interstitial Ga in amorphous Ru46W28N26, largest interstitial voids as initial sites, relaxed, arithmetic mean over sites by RPBE on r2SCAN geometries (remark: the same calculation in r2SCAN missed its lab check; a learned potential made the glass; the glass settled further at some sites; an estimate, as the glass settled further at some sites; single hops understate the barrier to diffusion) => solution energy at the easiest hop's saddle (against bulk Ga) 1.34 eV
interstitial In in amorphous Ru50Zr50, largest interstitial voids as initial sites, relaxed, arithmetic mean over sites by RPBE on r2SCAN geometries (remark: not checked against measurements; a learned potential made the glass; a lower path may be missing; some hops end in hardly any well) => solution energy at the easiest hop's saddle (against bulk In) 1.72 eV
interstitial V in amorphous Ta50Si20N30, largest interstitial voids as initial sites, relaxed, arithmetic mean over sites by r²SCAN (remark: this method missed its lab check; a learned potential made the glass; an estimate, as the glass settled further at some sites; single hops understate the barrier to diffusion) => solution energy at the easiest hop's saddle (against bulk V) 1.12 eV
an extra K atom in amorphous Ru72B28, relaxed from the largest voids, mean over sites by PBEsol on r2SCAN geometries (remark: not checked against measurements; a learned potential made the glass; other atoms move most in some hops) => solution energy at the easiest hop's saddle (against bulk K) 7.27 eV
interstitial Ta in amorphous MoN, largest interstitial voids as initial sites, relaxed, arithmetic mean over sites by PBEsol on r2SCAN geometries (remark: the same calculation in r2SCAN missed its lab check; a learned potential made the glass; some hops end in hardly any well; an estimate, as the glass settled further at some sites; other atoms move most in some hops; single hops understate the barrier to diffusion) => solution energy at the easiest hop's saddle (against bulk Ta) 0.28 eV
interstitial Mo in amorphous W2C, largest interstitial voids as initial sites, relaxed, arithmetic mean over sites by r²SCAN (remark: this method missed its lab check; a learned potential made the glass; an estimate, as the glass settled further at some sites; single hops understate the barrier to diffusion) => solution energy at the easiest hop's saddle (against bulk Mo) 3.58 eV
interstitial Mg in amorphous TiB2, largest interstitial voids as initial sites, relaxed, arithmetic mean over sites by RPBE on r2SCAN geometries (remark: the same calculation in r2SCAN missed its lab check; a learned potential made the glass; the glass settled further at some sites; other atoms move most in some hops; an estimate, as the glass settled further at some sites; single hops understate the barrier to diffusion) => solution energy at the easiest hop's saddle (against bulk Mg) 4.22 eV
interstitial Au in amorphous Pd80Si20, largest interstitial voids as initial sites, relaxed, arithmetic mean over sites by RPBE on r2SCAN geometries (remark: not checked against measurements; a learned potential made the glass; other atoms move most in some hops) => solution energy at the easiest hop's saddle (against bulk Au) 1.41 eV
an extra Hf atom in amorphous Ta50Si20N30, relaxed from the largest voids, mean over sites by RPBE on r2SCAN geometries (remark: the same calculation in r2SCAN missed its lab check; a learned potential made the glass; other atoms move most in some hops; an estimate, as the glass settled further at some sites; a lower path may be missing; single hops understate the barrier to diffusion) => solution energy at the easiest hop's saddle (against bulk Hf) 2.03 eV
interstitial Sn in amorphous Ta40W35Si25, largest interstitial voids as initial sites, relaxed, arithmetic mean over sites by r²SCAN (remark: this method missed its lab check; a learned potential made the glass; an estimate, as the glass settled further at some sites; single hops understate the barrier to diffusion) => solution energy at the easiest hop's saddle (against bulk Sn) 3.74 eV
interstitial V in amorphous TiN, largest interstitial voids as initial sites, relaxed, arithmetic mean over sites by r²SCAN (remark: this method missed its lab check; a learned potential made the glass; the electronic state varies in some hops; an estimate, as the glass settled further at some sites; single hops understate the barrier to diffusion) => solution energy at the easiest hop's saddle (against bulk V) 1.75 eV
interstitial Sb in amorphous Ta2N, largest interstitial voids as initial sites, relaxed, arithmetic mean over sites by PBEsol on r2SCAN geometries (remark: the same calculation in r2SCAN missed its lab check; a learned potential made the glass; other atoms move most in some hops; an estimate, as the glass settled further at some sites; some hops don't start from their lowest state; single hops understate the barrier to diffusion) => solution energy at the easiest hop's saddle (against bulk Sb) 2.60 eV